Compound & Symmetry & System & Functional & Remark & Result \\
\hline
bare Cu2O(111) & - & C atom (bonded to O and 2 C, and to O of the surface) of intact adsorbed hexafluoroacetylacetone (enol), coverage 0.81 per nm² & HSE06 ΔSCF on r²SCAN+rVV10 geometries & its lab check passed, but had no case like this; another termination may be more stable; the surface is metastable, as it has a lower form; includes a rearrangement of the slab; at best metastable, as a reacted form is lower; less sure, as electrons probably drifted into a level that the hole pulls down & core-level C 1s binding energy (from the vacuum level of the adsorbate-free surface, calibrated to one measured line) 293.61 eV \\
monoclinic HfO2 & P21/c & Lu on Hf's site next to Ti on Hf's site, charge 0, spin 1/2, about C1 symmetry, nucleus: Lu with 7 O at 2.14 to 2.33 Å, part of the defect, 3.91 Å from the atom with the most spin & PBEsol on HSE06 geometries & - & net spin on the atom (in its Voronoi cell) 0.003 electrons \\
CCCHCCF adsorbed on Al/Cu-terminated θ-CuAl2(101) & - & - & rev-vdW-DF2 & - & shortest bond from adsorbate C to surface Cu 2.08 Å; shortest bond from adsorbate C to surface Al 2.02 Å; longest C-C bond length within the adsorbate 1.46 Å; C-H bond length within the adsorbate 1.09 Å; C-F bond length within the adsorbate 1.38 Å \\
4H-SiC(0001) with a monolayer of H (one on each outermost Si atom) & - & etch step (*C)3Si• + SF4(g) → (*C)3SiF + SF3(g) (the dangling bond taking F from SF4), 0.98 nm² cell & transition-state theory on rev-vdW-DF2//r²SCAN+rVV10 & r2SCAN+rVV10 missed its lab check on barriers; on the hexagonally stacked one of this polytype's two terraces; semilocal DFT tends to lower or remove radicals' barriers & log10 of the rate of crossing the barrier in s⁻¹ (from the gas at 1 Torr, per free site, 25 °C) 1.7; log10 of the rate of crossing the barrier in s⁻¹ (from the gas at 1 Torr, per free site, 250 °C) 2.1; log10 of the rate of crossing the barrier in s⁻¹ (from the gas at 1 Torr, per free site, 600 °C) 2.5; log10 of the rate constant of crossing the barrier in s⁻¹ (from the adsorbed state, 25 °C) 7.3; log10 of the rate constant of crossing the barrier in s⁻¹ (from the adsorbed state, 250 °C) 9.8; log10 of the rate constant of crossing the barrier in s⁻¹ (from the adsorbed state, 600 °C) 11.1 \\
the aqueous cleavage of the Si-N bond of Si(NHSiH3)3-NH2 (a cluster model of silicon nitride) by H3PO4 with H3O⁺ & - & 3 further explicit waters, etchant at 1 mol/L, its parts already together, associative path & ωB97M-V/C-PCM//B3LYP-D4 & this method missed its lab check; ωB97M-V's Si-N barriers are far below those from measured etch rates & Gibbs energy barrier at 25 °C (largest rise from the reactants or any minimum reached first) 12.2 kJ/mol; log10 of the Eyring rate per bond in s⁻¹ (25 °C, 1 mol/L of preassociated etchant) 10.6 \\
rearranged form of fluorinated wurtzite ZnO(10-10), with F & - & recoil ejection of F from the surface, kick along the outward normal to the F atom, which has 2 F-Zn bonds to the surface and is outermost, 1.34 nm² cell at 0 K, one trajectory after a recoil of 6.042 eV & r²SCAN molecular dynamics & - & magnetic moment within the F's atomic spheres (at 7.07 fs) 0.00 μB; magnetic moment within the F's atomic spheres (at 15.2 fs) 0.00 μB; magnetic moment within the F's atomic spheres (at 23.36 fs) 0.00 μB; magnetic moment within the F's atomic spheres (at 35.31 fs) 0.32 μB; magnetic moment within the F's atomic spheres (at 49.54 fs) 0.45 μB \\
Mo_i in amorphous Al₂SiO₅ & - & charge +3, Fermi level at mid-gap, mean over cells' lowest sites & HSE06 on r²SCAN geometries & not checked against measurements; a learned potential made the glass & solution energy (against a free Mo atom) -2.68 eV \\
oxidative addition reaction CuCl + HBr → CuHBrCl in the gas phase & - & - & CCSD(T)//ωB97X-D3(BJ) & the same calculation in ωB97M-V missed its lab check on transition metals' reaction enthalpies; a large T1 diagnostic; a species has a lower, rearranged form; a species is a high-lying triplet, not what would really form & reaction enthalpy at 298 K 172.2 kJ/mol \\
Al₂O₃-covered Al₀.₂₅Ga₀.₇₅N(0001) & - & O atom (bonded to 2 Al at 1.77 Å and 1 Ga at 2.01 Å; 2.3 Å from the defect's centre; 0.9 Å into the amorphous Al2O3 from the interface at the Ga face (0001) of Al0.25Ga0.75N) at interstitial H (charge -1; 0.3 Å into the amorphous Al2O3 from the interface at the Ga face (0001) of Al0.25Ga0.75N) in a stack & HSE06 ΔSCF & atoms' shifts narrowly missed their lab check; one small model of the interface; the glass has partly ordered & core-level O 1s binding-energy shift (relative to the same atom without the defect) -1.08 eV \\
bare InAs (110) substrate & - & surface As atom (bonded to H and 3 In; 0.4 Å below the adsorbate-free surface's top heavy atom) beside the adsorbed product of the step NH3 → NH2* + H* (NH3 dissociates at a bond to H), coverage 0.64 per nm² & r²SCAN+rVV10 & the product may have lower forms & bond length As-H 1.51 Å; shortest bond length As-In 2.62 Å; longest bond length As-In 2.77 Å \\
H-covered Ru(0001) (θ = 1 ML, fcc sites) & - & C atom (in a molecule with no bond to the surface; bonded to 3 H and C; one of 3 alike) of intact adsorbed GaEt3, coverage 0.99 per nm² & r²SCAN+rVV10 & - & shortest bond length C-H 1.09 Å; longest bond length C-H 1.10 Å; bond length C-C 1.53 Å; height above the adsorbate-free surface's top heavy atom 3.9 Å \\
amorphous indium gallium zinc oxide with an atomic ratio of In:Ga:Zn = 10:1:1 & - & In atom (bonded to 6 O; 3.50 Å from the defect) at an O vacancy (charge +2; the missing O was bonded to 4 In; nearest metals In at 2.2 Å, In at 2.4 Å, In at 2.7 Å, In at 2.8 Å and In at 3.5 Å) & r2SCAN & such values missed their lab check, which had only other elements; a learned potential made the glass & quadrupole coupling C_Q of ¹¹⁵In 185 MHz; field-gradient asymmetry η 0.36 \\
AlSb (F-43m) with Zn on 1.56% of the Al sites (2.7×10²⁰ cm⁻³) & - & periodic array of neutral dopants, at the undoped r2SCAN+rVV10 lattice, no spin-orbit coupling & TASK on r²SCAN geometries & not checked against measurements & shift of the valence band edge on doping (aligned at the host's cores) 0.066 eV; spectral weight kept by the valence band edge 94 %; share of the valence band edge on Zn 1.3 %; shift of the conduction band edge on doping (aligned at the host's cores) 0.027 eV; spectral weight kept by the conduction band edge 99 %; share of the conduction band edge on Zn 0.4 % \\
amorphous ternary oxide containing gallium and zinc in a mole ratio of 1 to 2 & - & O atom (bonded to 1 Ga and 2 Zn; 3.76 Å from the defect) at an O vacancy holding one H (charge +1; as H on metal; the missing O was bonded to 1 Ga and 2 Zn; nearest metals Ga at 1.7 Å, Zn at 1.9 Å, Zn at 3.3 Å, Zn at 3.3 Å and Ga at 3.3 Å) & LAK on r²SCAN geometries & such values missed their lab check; a learned potential made the glass & quadrupole coupling C_Q of ¹⁷O 4.53 MHz \\
cubic boron arsenide & F4̄3m & Er atom occupying a B lattice site & HSE06 & a charge may not be stable & highest stable charge 2 e \\
Al3Sc & Pm-3m & randomly placed W atoms on Al sites, 5.8 per 100 lattice sites, or 8% of the Al sites & LDA on PBEsol geometries & - & density of states at the Fermi level 0.40 states/(eV atom) \\
α-cristobalite SiO2(101) with 4.9 single silanols per nm², then modified (OH replaced by Cl: 1.2 per nm²) & - & recoil ejection of Si from the surface, kick along the outward normal to the Si atom, which has 4 Si-O bonds to the surface and lies 2.77 Å below the highest atom, 1.63 nm² cell at 0 K, one trajectory after a recoil of 30.48 eV & r²SCAN molecular dynamics & - & force pulling the Si back (at 35.39 fs) 3.68 eV/Å; force pulling the Si back (at 42.57 fs) 2.61 eV/Å; force pulling the Si back (at 53.07 fs) 1.67 eV/Å; force pulling the Si back (at 63.57 fs) 0.93 eV/Å; force pulling the Si back (at 75.57 fs) 0.41 eV/Å \\
gas-phase addition Mo((CH3)3CN)2Cl2 + BCl3 → Mo(BCl2NC(CH3)3)((CH3)3CN)Cl3 & - & - & PW6B95-D3(BJ)//ωB97X-D3(BJ) & not checked against measurements & activation enthalpy at 298 K (from separated reactants, singlet path) 3.3 kJ/mol \\
clean p(2×2)-reconstructed Si₀.₅Ge₀.₅(100) surface with asymmetric dimers & - & Si atom (bonded to 3 H and N; one of 3 alike) of intact adsorbed trisilylamine, coverage 0.82 per nm² & PBEsol ΔSCF on r²SCAN+rVV10 geometries & not checked against measurements; one random arrangement of the alloy; at best metastable, as a reacted form is lower & core-level Si 2p3/2 binding-energy shift (relative to Si bonded to 3 H and N in gaseous SiH3(NSi2H6)) -0.67 eV \\
α-quartz germania & - & Al atom occupying a Ge lattice site neighboring a Si atom occupying a Ge lattice site, charge 0, spin 1/2, about C1 symmetry, nucleus: O with 1 Ge at 1.82 Å and 1 Al at 1.87 Å, with the most spin & DD-PBE0 on HSE06 geometries & HSE06, which gave the structure, may spread the hole too far & isotropic ¹⁷O hyperfine coupling a -56.4 MHz; axial ¹⁷O hyperfine coupling b (A∥ = a + 2b) -132 MHz; quadrupole coupling eQVzz/h of ¹⁷O -13.8 MHz; net spin on the atom (in its Voronoi cell) 0.886 electrons \\
a-Ta₂O₅ (4.7 OH/nm²) & - & Ta atom (in C8H20N2OTa; bonded to 2 N and O, and to O of the surface) of the adsorbed product of the step O-Ta(NtBu)(NEt2)2* + H2O → O-Ta(NtBu)(NEt2)(OH)* + HNEt2 (earlier: Ta(NtBu)(NEt2)3 binds at O-H and loses NEt2 as HNEt2), coverage 0.79 per nm² & r²SCAN+rVV10 & one small patch, and a learned potential made the glass; the surface is metastable, as it has a lower form; the product may have lower forms & shortest bond length Ta-N 1.78 Å; longest bond length Ta-N 1.95 Å; bond length Ta-O 1.91 Å; bond length Ta-O (to the surface) 1.96 Å; height above the adsorbate-free surface's top heavy atom 0.9 Å \\
monolayer HfSe2 on a polar monolayer of CuBiP2Se6 & - & √3×√3 on 1×1 cells, rotated by 30°, the polar layer strained to fit, the polar layer's dipole away from HfSe2, which lies on its side without the Cu & optB86b-vdW & not checked against measurements & calculated band gap 0.52 eV \\
amorphous indium gallium zinc oxide with an atomic ratio of In:Ga:Zn = 4:1:1 & - & O atom (neighbours Ga at 1.88 Å (which has 4 O), Zn at 1.93 Å (4 O), Zn at 2.00 Å (4 O), In at 2.39 Å (6 O)), defect-free, quenched sample 7, 1 eV broadening, energy scale calibrated to ZnO's measured peak & r²SCAN with a full core hole & such values missed their lab check; a learned potential made the glass & onset of the O K-edge absorption (where the cross-section reaches 0.25 Mb) 532.46 eV; centroid of the O K-edge absorption (over 528 to 548 eV) 538.56 eV; peak energy of the O K-edge absorption (1st of 3 peaks) 534.6 eV; peak energy of the O K-edge absorption (2nd of 3 peaks) 537.0 eV; peak energy of the O K-edge absorption (3rd of 3 peaks) 544.9 eV \\
aqueous cleavage of the Hf-N bond of Hf(NH2)3-NHHf(NH2)3 (a cluster model of a nitrogen-rich nitride of Hf) by OH⁻ & - & 3 further explicit waters, etchant at 1 mol/L, hydrolysis & ωB97M-V/C-PCM//B3LYP-D4 & this method missed its lab check; includes the metal's uptake of water; the metal may hold too few waters; forms with a further bridge, which can be much lower, were left out & Gibbs energy of the reactant complex relative to the separated reactants (25 °C) -321.2 kJ/mol; Gibbs energy of the transition state relative to the separated reactants (Hf-N breaks, 25 °C) -226.2 kJ/mol \\
bare RuO2(110) & - & reaction Ti(NMe2)4 → Ti(NMe2)3* + NMe2* (dissociative adsorption), 1.18 nm² cell & RPBE//r²SCAN+rVV10 & not checked against measurements; its electronic state is in doubt; r2SCAN+rVV10's magnetism here may be an artefact & adsorption energy before reaction (negative if bound) 1.08 eV; reaction energy (from the separated reactants to the product, at the best site found) -1.06 eV \\
W(110) slab with a p(2×1) array of O adatoms in threefold-coordinated hollows (½ monolayer) & - & surface W atom (bonded to 2 O and 10 W, and to O and Ru of the adsorbate; 1.0 Å below the adsorbate-free surface's top heavy atom; W-O 1.98 to 2.17 Å, W-W 2.76 to 3.37 Å, W-adsorbate O 2.13 Å, W-adsorbate Ru 2.59 Å) beside reacted RuO4 (split into O2Ru (on W) and 2 × O (on W)), coverage 0.88 per nm² & r²SCAN ΔSCF on r²SCAN+rVV10 geometries & its lab check passed, but had no case like this; other products may be lower & core-level W 4f7/2 binding energy (from the Fermi level, calibrated to one measured line) 32.06 eV; core-level W 4f7/2 binding-energy shift (relative to the substrate's own line) 0.67 eV; initial-state part of the W 4f7/2 shift (relative to the substrate's own line) 0.82 eV; final-state (screening) part of the W 4f7/2 shift (relative to the substrate's own line) -0.15 eV \\
gas-phase protolysis NbH3Cp2 + N2H4 → NbH3(NH2NH)Cp + CpH & - & - & ωB97X-D3(BJ) & - & activation entropy at 298 K and 1 bar (from separated reactants, singlet path) -167.2 J/(mol K); zero-point contribution to the activation enthalpy (from separated reactants, singlet path) -8.7 kJ/mol \\
diffusion of the interstitial N along the Σ5 (310)[001] symmetric tilt grain boundary in CsCl-type NiAl & - & - & RPBE & not checked against measurements & segregation energy from the same defect in bulk NiAl (negative if bound) -1.25 eV \\
alpha-aluminum oxide & R3̄c & C atom occupying an O lattice site neighboring an Y atom occupying an Al lattice site, charge -1, spin 1/2, about C1 symmetry, nucleus: Al with 5 O at 1.85 to 2.04 Å and 1 C at 1.91 Å, 1.91 Å from the atom with the most spin & r²SCAN on HSE06 geometries & the isotropic part lacks core polarization & isotropic ²⁷Al hyperfine coupling a -42.6 MHz; axial ²⁷Al hyperfine coupling b (A∥ = a + 2b) 2.45 MHz \\
hydroxylated anatase TiO₂(001) slab with 4.7 terminally bound OH per nm² of surface & - & Cl atom (in AlCl2; bonded to Al; accepting an H bond from O; one of 2 alike) of the adsorbed product of the step O-H* + AlCl3 → O-AlCl2* + HCl, coverage 0.78 per nm² & r²SCAN+rVV10 & the real surface's full reconstruction is left out; the product may have lower forms & bond length Cl-Al 2.13 Å; hydrogen-bond length from H to its acceptor (accepted from O) 2.29 Å; height above the adsorbate-free surface's top heavy atom 2.3 Å \\
OH/H-terminated Ge(100)-(2×1) (one of each per dimer, all OH on the same side of the dimer row) & - & band of the Ge-O stretch of OH bonded to Ge (3 modes per cell) at the reacting site before the step O-H* + Hf(NEtMe)4 → O-Hf(NEtMe)3* + HNEtMe, 1.3 nm² cell & r²SCAN+rVV10 & not checked against measurements & infrared intensity (per cell, field normal to the surface) 76 km/mol \\
β-Si₃N₄ (0001) with surface densities of 6.0 nm⁻² for NH₂ and 6.0 nm⁻² for NH & - & C atom (in a molecule with no bond to the surface; bonded to 3 H and C; one of 8 alike) of intact adsorbed Hf(NEt2)4, coverage 0.67 per nm² & r²SCAN ΔSCF on r²SCAN+rVV10 geometries & not checked against measurements & core-level C 1s binding-energy shift (relative to C bonded to 3 H and C in gaseous Hf(NEt2)4) -0.82 eV; initial-state part of the C 1s shift (relative to C bonded to 3 H and C in gaseous Hf(NEt2)4) -0.04 eV; final-state (screening) part of the C 1s shift (relative to C bonded to 3 H and C in gaseous Hf(NEt2)4) -0.78 eV \\